trigonal Co₂Cu in P3̄m1 by MEAM (force field) -> elastic constant C44 58.88 GPa, Poisson's ratio (Hill average) 0.338, longitudinal speed of sound in a polycrystal 5.705 km/s, transverse speed of sound in a polycrystal 2.823 km/s, elastic Debye temperature 419.3 K
hexagonal La₂CoNi₇Zn₂ in P6̄m2 by PET-OMat-S (machine-learned potential) -> elastic constant C44 54.03 GPa, highest zone-centre vibration of the computed cell 299.6 cm⁻¹, energy of mixing from LaNi4Zn and LaCo4Zn in the P-6m2 structure 8.383 meV/atom, Poisson's ratio (Hill average) 0.309, longitudinal speed of sound in a polycrystal 4.846 km/s, transverse speed of sound in a polycrystal 2.546 km/s
Hg2SSe in P3m1 by PET-MAD-S 1.6 (machine-learned potential) -> elastic constant C44 12.22 GPa, Poisson's ratio (Hill average) 0.370, longitudinal speed of sound in a polycrystal 3.008 km/s, transverse speed of sound in a polycrystal 1.367 km/s, elastic Debye temperature 151.2 K
KCuMnS2 in I-4m2 by MACE-MPA-0 (machine-learned potential) -> elastic constant C44 4.26 GPa, Poisson's ratio (Hill average) 0.326, longitudinal speed of sound in a polycrystal 3.495 km/s, transverse speed of sound in a polycrystal 1.776 km/s, elastic Debye temperature 212.5 K